DD-PBE0 on HSE06 geometries run on monoclinic HfO₂, Se replacing O, charge +3, spin 1/2, on the O site with 3 Hf at a mean 2.08 Å, about C1 symmetry, nucleus: O with 4 Hf at 2.15 to 2.32 Å, 2.94 Å from the atom with the most spin (remark: this charge is never the stable one) finished: ¹⁷O A_iso = -3.77 MHz, axial component of the ¹⁷O hyperfine tensor, (A∥ − A_iso)/2 = -2.45 MHz, eQV_zz/h at the ¹⁷O nucleus = -0.81 MHz, spin density integrated over the atom's Voronoi cell = 0.016 electrons
PBEsol on HSE06 geometries run on alpha-Al₂O₃, N–Ga complex (N_{O}–Ga_{Al}), charge +2, spin 1/2, about C1 symmetry, nucleus: O with 4 Al at 1.84 to 2.01 Å, 2.41 Å from the atom with the most spin finished: ¹⁷O A_iso = -9.32 MHz, axial component of the ¹⁷O hyperfine tensor, (A∥ − A_iso)/2 = -16.8 MHz, eQV_zz/h at the ¹⁷O nucleus = 1.90 MHz, spin density integrated over the atom's Voronoi cell = 0.100 electrons
PBEsol on HSE06 geometries run on ZrHfO₄ (Pc), vacancy–Y complex (Va_{O}–Y_{Zr}), polar orthorhombic phase, Hf and Zr in alternate (001) planes, charge 0, spin 1/2, on the O site with 1 Hf and 2 Zr at a mean 2.11 Å, about C1 symmetry, nucleus: O with 2 Zr at 2.10 to 2.36 Å and 2 Hf at 2.17 to 2.20 Å, 2.2 Å from the atom with the most spin finished: ¹⁷O A_iso = -10.3 MHz, axial component of the ¹⁷O hyperfine tensor, (A∥ − A_iso)/2 = -4.37 MHz, spin density integrated over the atom's Voronoi cell = 0.069 electrons
r2SCAN on HSE06 geometries run on monoclinic ZrO2 (P21/c), Tc on Zr's site, charge 0, spin 3/2, about C1 symmetry, nucleus: O with 1 Tc at 1.94 Å and 2 Zr at 2.07 to 2.18 Å, 1.94 Å from the atom with the most spin (remark: in a test radical the isotropic part was over 25% off the all-electron value) finished: ¹⁷O A_iso = -5.08 MHz, axial component of the ¹⁷O hyperfine tensor, (A∥ − A_iso)/2 = 3.38 MHz